[HSE06 on r2SCAN geometries] amorphous GaZnO_x (Ga/Zn = 2/1), Ga atom (bonded to 4 O; 3.14 Å from the defect) at interstitial H (charge +1; as a hydroxyl; nearest metals Ga at 2.4 Å, Zn at 2.5 Å, Zn at 2.6 Å, Ga at 2.8 Å and Ga at 3.1 Å) (remark: such values missed their lab check; a learned potential made the glass): ⁷¹Ga NMR quadrupolar coupling parameter C_Q = -23.6 MHz
[LAK ΔSCF on r2SCAN geometries] amorphous In-Zn oxide (In:Zn = 2:1), O atom (neighbours In at 2.08 Å (which has 5 O), In at 2.18 Å (5 O), In at 2.24 Å (6 O), In at 2.53 Å (6 O); 1.98 Å from the defect) at an O vacancy (charge +2; the missing O was bonded to 3 In; nearest metals In at 2.0 Å, In at 2.0 Å, In at 2.2 Å, In at 3.4 Å and In at 3.4 Å) (remark: not checked against measurements; a learned potential made the glass; without the cell's charged background, about 0.2 eV higher per unit of positive charge): O 1s core-level binding energy shift relative to the O average in the defect-free film = 0.21 eV
[DD-PBE0 on HSE06 geometries] monoclinic ZrO2, complex of an O vacancy and Sr on the Zr site (V(O)–Sr(Zr)), charge state +1, total spin 1/2, O site with CN = 3 (avg. O–Zr 2.09 Å), point group ≈ C1 (remark: this charge is never the stable one): total spin population on the O atoms = 1.03 electrons, total spin population on the Sr atoms = 0.01 electrons, total spin population on the Zr atoms = -0.03 electrons
[r2SCAN on r2SCAN+rVV10 geometries] bare CoSi2(111), ending in a Si-Co-Si trilayer, I atom (bonded to Ti, and to Si of the surface) of intact adsorbed TiI4, coverage 0.91 per nm² (remark: partly dissociated, with a bond stretched by over 18%; at best metastable, as a reacted form is lower): ground-state q_Bader(I) = -0.42 e, net Bader charge of the core-ionized iodine atom, core-hole charge included = 0.01 e, increase in the adsorbate's Bader electron population with the core hole (an overestimate of the charge transfer) = 0.74
[PBEsol] bare Ge(100), with buckled dimers (p(2×2)), band of the Hf-N stretch of N bonded to two C and Hf (mixed with the rock of CH3 bonded to N; symmetric N-C stretch of CH3 bonded to N; one mode per cell) at the reacting site after the step Hf(NMe2)4 → Hf(NMe2)3* + NMe2*, 1.3 nm² cell (remark: another conformer than in r2SCAN+rVV10; the product may have lower forms): mean internuclear distance r of the bonds taking part in the stretch = 1.997 Å
[PBEsol ΔSCF on r2SCAN+rVV10 geometries] clean C54-TiSi2(001), surface Ti atom (bonded to 7 Si, and to Cl of the adsorbate; 0.1 Å above the adsorbate-free surface's top heavy atom) beside reacted AlMeCl2 (inserted into a surface bond), adsorbed at an areal density of 0.64/nm² (remark: its lab check passed, but had no case like this; the thin slab distorts; the surface is metastable, as it has a lower form; its calibration, in a metal, may not carry over; other products may be lower): binding energy of the Ti 2p3/2 photoemission line (zero at the Fermi level, calibrated using one measured line) = 453.98 eV
[r2SCAN] amorphous In-Zn oxide (In:Zn = 5:1), Zn atom (bonded to 4 O; 3.98 Å from the defect) at an O vacancy holding one H (charge +1; as H on metal; the missing O was bonded to 2 In and 1 Zn; nearest metals Zn at 1.9 Å, In at 2.2 Å, In at 2.6 Å, Zn at 2.7 Å and In at 3.3 Å) (remark: not checked against measurements; a learned potential made the glass; includes a lasting rearrangement of the glass; without the cell's charged background, about 0.2 eV higher per unit of positive charge; with the core hole its sign may differ): Zn 1s binding energy shift without final-state effects, relative to the Zn average in the defect-free film = 0.22 eV, initial-state Zn 1s core-level binding energy shift relative to the same atom in the defect-free structure = 0.03 eV
[harmonic transition-state theory on rev-vdW-DF2] reaction dmap* → CH3N(CH3)CH2C(CH3)O* + H* on Ni/Si-terminated NiSi(111) precovered with 10.4 O per nm², 1.16 nm² cell, dmap: 1-dimethylamino-2-propoxide (remark: this method missed its lab check on clean surfaces' barriers; the surface itself rearranges; the layer rearranges into a lower form than its reference; the layer has a lower arrangement that the search missed; counts from the reactant's rearranged layer; the search may have missed a lower arrangement of the layer; may include a further rebuilding of the surface): log10 of the forward rate constant in s⁻¹ at 200 °C = -3.7, log10 of the forward rate constant in s⁻¹ at 300 °C = -0.7, log10 of the forward rate constant in s⁻¹ at 400 °C = 1.4
[r2SCAN on r2SCAN+rVV10 geometries] Si(100)(2×1) with 0.5 ML OH and 0.5 ML H paired on each dimer, with OH confined to one side of the row, F atom (in a molecule with no bond to the surface; bonded to Cl; accepting an H bond from O; one of 2 alike) of intact adsorbed ClF3, adsorbed at an areal density of 0.85/nm² (remark: the surface is metastable, as it has a lower form; at best metastable, as a reacted form is lower): ground-state q_Bader(F) = -0.56 e, spread of the F 1s initial-state shifts across like atoms (highest minus lowest) = 0.57 eV
[PBEsol on HSE06 geometries] monoclinic HfO2 [P21/c], In on Hf's site next to Nb on Hf's site, charge -1, spin 1/2, about C1 symmetry, nucleus: O with 1 Nb at 1.94 Å, 1 Hf at 2.10 Å and 1 In at 2.13 Å, 1.94 Å from the atom with the most spin: ¹⁷O isotropic hyperfine coupling constant = 4.07 MHz, ¹⁷O anisotropic HFCC A_aniso (A∥ = A_iso + 2A_aniso) = -3.66 MHz, site spin magnetisation (Voronoi-cell integration) = 0.027 electrons
[RPBE on r2SCAN geometries] TiB2 [P6/mmm], V migration by the vacancy mechanism, on Ti's site, paired with a vacancy of Ti (remark: not checked against measurements; activation energies built on it missed their lab check): activation energy for migration within the (001) plane = 5.87 eV, upper bound on the migration barrier for three-dimensional diffusion = 8.37 eV, maximum saddle-point energy of the dopant-moving jumps, with the lowest dopant–vacancy pair as zero = 5.87 eV
[ωB97M-V//ωB97X-D3(BJ)] homogeneous gas-phase silylation step MoI4 + SiH2Cl2 → Mo(SiHCl2)I3 + HI (remark: not checked against measurements): enthalpy change of the reaction at 298 K = 83.1 kJ mol⁻¹, free enthalpy of reaction Δ_rG at 100 °C and 1 bar = 85.4 kJ mol⁻¹, free enthalpy of reaction Δ_rG at 200 °C and 1 bar = 86.5 kJ mol⁻¹, free enthalpy of reaction Δ_rG at 300 °C and 1 bar = 87.4 kJ mol⁻¹, free enthalpy of reaction Δ_rG at 400 °C and 1 bar = 88.3 kJ mol⁻¹
[r2SCAN+rVV10 on rescaled r2SCAN geometries] Pd [Fm-3m, #225], bound vacancy–iodine pair, relative to the vacancy-free host, I adjacent to 12 Pd, HI as I source and H2 as by-product (remark: not checked against measurements; run without spin, though r2SCAN would give the crystal moments): solution energy without ZPE correction = 0.37 eV, E_sol incl. r2SCAN ZPE = 0.38 eV
[r2SCAN] amorphous GaZnO_x (Ga/Zn = 5/1), Ga atom (bonded to 3 O and 1 H; to 4 O without the defect; 1.69 Å from the defect) at an O vacancy holding one H (charge +1; as H on metal; the missing O was bonded to 3 Ga; nearest metals Ga at 1.7 Å, Ga at 1.8 Å, Ga at 2.6 Å, Ga at 3.3 Å and Ga at 3.4 Å) (remark: such values missed their lab check; a learned potential made the glass; includes a lasting rearrangement of the glass): ⁷¹Ga NMR quadrupolar coupling parameter C_Q = -21.8 MHz, electric-field-gradient (EFG) asymmetry η = 0.87
[r2SCAN] amorphous InGaO_x (In/Ga = 3/1), In atom (bonded to 6 O; 3.58 Å from the defect) at an O vacancy holding two H (charge +2; as one H on metal and a hydroxyl; the missing O was bonded to 3 In and 1 Ga; nearest metals Ga at 2.0 Å, In at 2.1 Å, In at 2.2 Å, In at 2.4 Å and In at 3.6 Å) (remark: not checked against measurements; a learned potential made the glass; without the cell's charged background, about 0.2 eV higher per unit of positive charge; with the core hole its sign may differ): In 1s binding energy shift without final-state effects, relative to the In average in the defect-free film = 0.08 eV, initial-state In 1s core-level binding energy shift relative to the same atom in the defect-free structure = 0.15 eV
[r2SCAN with a full core hole] In-Ga-Zn oxide (amorphous, 4:2:3 metal atomic ratio), O atom (neighbours Ga at 1.82 Å (which has 4 O), Ga at 1.96 Å (5 O), In at 2.09 Å (5 O)), sample 5, generated by quenching, no defect introduced, smeared by 1 eV, energy axis anchored to the peak position measured for ZnO (remark: not checked against measurements; a learned potential made the glass): O K-edge σ_abs at peak 1 of 2 = 1.18 Mb, O K-edge XAS peak cross-section (peak 2 of 2) = 0.74 Mb
[HISS] substitutional fluorine impurity (F_O) in low-density (4.75 g cm⁻³) amorphous InGaZnO4 (remark: a learned potential made the glass; not checked against measurements; a lower hop is often missed; one hop doesn't show how mobile it is): σ(E_m,min) over sites, F single hop, q = +1 = 0.50 eV
[harmonic transition-state theory on optB88-vdW//rev-vdW-DF2] ScI3(ad) → ScI2(ad) + I(ad) on Al/Sc-terminated Al3Sc(111) precovered with CH3CH(CH2)CH3 at 3.4 × 10¹⁴ cm⁻², A = 1.16 nm² (remark: the same calculation in rev-vdW-DF2 missed its lab check on clean surfaces' barriers; the barrier may be too high, as the path starts above the reactants' lowest state; the saddle has no imaginary mode on a rigid slab; the layer rearranges into a higher form than its reference, and a lower one may exist; any barrier to entering the layer is left out; may be too fast, as any rise to the separated fragments isn't counted): log10 of the probability of reaction per impinging gas molecule at 300 °C, provided the layer does not block it = -0.2
[TASK on r2SCAN geometries] InAlP2 in the P-4m2 structure with 6.25% substitution of In by C (6.8×10²⁰ cm⁻³), ordered alloy, neutral dopant supercell, cell not relaxed after doping (undoped r2SCAN lattice), m site, no spin-orbit (remark: not checked against measurements; another form is close in energy, and other methods may prefer it): computed mean energy of the majority-spin C p level in the gap relative to the VBM = 0.49 eV, computed lowest energy of the majority-spin C p-like state in the forbidden gap, measured from the valence-band maximum = 0.44 eV, computed maximum energy of the majority-spin C p-derived gap states above the VBM = 0.54 eV, occupancy of the majority-spin C p level in the band gap = 100 %, C-projected weight of the majority-spin C p level within the bandgap = 33 %
[DD-r2SCAN] cubic Y2O3 [Ia-3, #206], Sc on the Y site (Sc(Y)), Y site with 6 O ligands, mean bond length 2.28 Å, net spin moment 0 μB when the charge is 0 and 1 μB when it is -1 (remark: the host also self-traps holes; such values missed their lab check): emission bandwidth at 0 K for hole capture by a center of charge -1 = 0.58 eV
[r2SCAN on r2SCAN+rVV10 geometries] clean Cu(111), surface Cu atom (bonded to 9 Cu, and to C of the adsorbate; 0.1 Å above the adsorbate-free surface's top heavy atom; one of 5 alike) beside the adsorbed product of the step ZnEt* → Zn* + Et* (earlier: ZnEt2 dissociates at its bond to Et), adsorbed at an areal density of 1.14/nm² (remark: the product may have lower forms): ground-state q_Bader(Cu) = 0.11 e, net Bader charge of the core-ionized copper atom, core-hole charge included = 0.61 e, spread of the Cu 2p3/2 initial-state shifts across like atoms (highest minus lowest) = 0.17 eV
[r2SCAN] In-Ga-Zn oxide (amorphous, 5:1:6 metal atomic ratio), In atom (bonded to 5 O; to 6 O without the defect; 3.50 Å from the defect) at interstitial H (charge -1; as H on metal; nearest metals In at 1.8 Å, In at 1.9 Å, In at 2.8 Å, Ga at 3.1 Å and In at 3.5 Å) (remark: such values missed their lab check, which had only other elements; a learned potential made the glass; usually not the lowest form at this charge; includes a lasting rearrangement of the glass): ¹¹⁵In nuclear quadrupole coupling constant (C_Q) = 195 MHz, electric-field-gradient (EFG) asymmetry η = 0.51
[r2SCAN with HSE06 band edges] Al3InP4 [P-43m, #215], Pt on the Al site (Pt(Al)), ordered phase of the alloy, optimal growth conditions for incorporation, chemical potentials of -1.34 eV (Pt) and -0.98 eV (Al) relative to their elemental references (remark: not checked against measurements): formation energy with the Fermi level at midgap = 2.77 eV
[HSE06] 4H-SiC [P63mc, #186], complex of S on the C site and As on the Si site (S(C)–As(Si)), ground-state configuration in each charge state (remark: the pair may not be bound; not checked against measurements): change in defect formation energy at -1.5% volumetric strain under hydrostatic deformation, charge state +3, Fermi level at the VBM = 258 meV, change in defect formation energy at +1.5% volumetric strain under hydrostatic deformation, charge state +3, Fermi level at the VBM = -252 meV, change in defect formation energy at -2% biaxial strain in the (001) plane for charge state +3, with the Fermi level at the VBM = 892 meV, change in defect formation energy at +2% biaxial strain in the (001) plane for charge state +3, with the Fermi level at the VBM = -341 meV, change in defect formation energy at -1% strain under uniaxial stress along [100] for charge state +3, most favorable orientation, Fermi level at the VBM = 327 meV, change in defect formation energy at +1% strain under uniaxial stress along [100] for charge state +3, most favorable orientation, Fermi level at the VBM = -19 meV